Compound	Symmetry	Method	Result
Li3Fe(O2)3	R-3, rhombohedral	r2SCAN+U	largest local moment 3.95 μ_B; J_s 0.00 T; ferromagnetic stabilization energy relative to the lowest competing magnetic order -48 meV per magnetic atom
Ag3GeO4	P-43n, cubic	r2SCAN meta-GGA	largest local moment 0.16 μ_B; J_s 0.11 T; Fermi-level spin polarization magnitude 79 %; ferromagnetic stabilization energy relative to the lowest competing magnetic order 10 meV per magnetic atom